Q: What does scalar-relativistic ωB97M-V give for a free pair of neutral technetium and hafnium atoms (lowest-energy state found, with respect to the isolated atoms) (remark: not checked against measurements; lacks spin-orbit coupling, which matters here)?
A: The V(r = 1.8 Å) is -1.151 eV and the V(r = 2 Å) is -3.004 eV.

Task: estimate the scalar-relativistic PBE0 result for a free pair of neutral argon and bromine atoms (lowest-energy state found, with respect to the isolated atoms) (remark: not checked against measurements).
Answer: V(r = 0.2 Å) 11551.2 eV, V(r = 0.25 Å) 7065.7 eV, V(r = 0.3 Å) 4594.7 eV, V(r = 0.35 Å) 3162.1 eV, V(r = 0.4 Å) 2280.6 eV and V(r = 0.45 Å) 1671.0 eV

Task: estimate the scalar-relativistic CCSD(T) result for a free pair of neutral phosphorus and lanthanum atoms (lowest-energy state found, with respect to the isolated atoms) (remark: not checked against measurements).
Answer: V(r = 0.5 Å) 1496.6 eV, V(r = 0.6 Å) 875.6 eV, V(r = 0.7 Å) 526.9 eV, V(r = 0.8 Å) 337.3 eV, V(r = 0.9 Å) 229.9 eV and V(r = 1 Å) 158.8 eV

Q: What does scalar-relativistic MP2 give for a free pair of neutral aluminum and phosphorus atoms (lowest-energy state found, with respect to the isolated atoms) (remark: not checked against measurements)?
A: The V(r = 0.4 Å) is 952.7 eV, the V(r = 0.45 Å) is 736.7 eV, the V(r = 0.5 Å) is 549.8 eV, the V(r = 0.6 Å) is 308.1 eV, the V(r = 0.7 Å) is 182.9 eV and the V(r = 0.8 Å) is 114.9 eV.